1. Ru2MgCa3Si2 (No. 129): r2SCAN+rVV10 crystallographic density D_x 3.57 g/cm³, energy above the convex hull of competing phases 32 meV/atom, cohesive energy 4.46 eV/atom, DOS at E_F 0.61 per eV per atom
2. Zn2CdHgTe4 (No. 82): r2SCAN+rVV10 crystallographic density D_x 6.34 g/cm³, energy above the convex hull of competing phases 4 meV/atom, cohesive energy 2.35 eV/atom
3. Ga2PBr3 (No. 122): r2SCAN crystallographic density D_x 4.05 g/cm³, energy above the convex hull of competing phases 27 meV/atom, cohesive energy 2.95 eV/atom
4. LaMo2SbO9 (C2/c): r2SCAN crystallographic density D_x 4.45 g/cm³, energy above the convex hull of competing phases -5 meV/atom, cohesive energy 5.72 eV/atom
5. L21 SnHfCo2: r2SCAN crystallographic density D_x 11.48 g/cm³, energy above the convex hull of competing phases -62 meV/atom, cohesive energy 5.16 eV/atom, DOS at E_F 0.18 per eV per atom; vs measured: density 11.56 g/cm³ (AlCu2Mn type, X-ray density)
6. In5Ge4Se14 (C2/m): r2SCAN+rVV10 crystallographic density D_x 5.55 g/cm³, energy above the convex hull of competing phases 33 meV/atom, cohesive energy 3.42 eV/atom, DOS at E_F 0.41 per eV per atom
7. Co3FeSi4 (No. 146): r2SCAN crystallographic density D_x 6.71 g/cm³, energy above the convex hull of competing phases 10 meV/atom, cohesive energy 5.10 eV/atom, DOS at E_F 0.23 per eV per atom
8. Al3AsS3 (No. 31): r2SCAN+rVV10 crystallographic density D_x 2.70 g/cm³, energy above the convex hull of competing phases 40 meV/atom, cohesive energy 4.39 eV/atom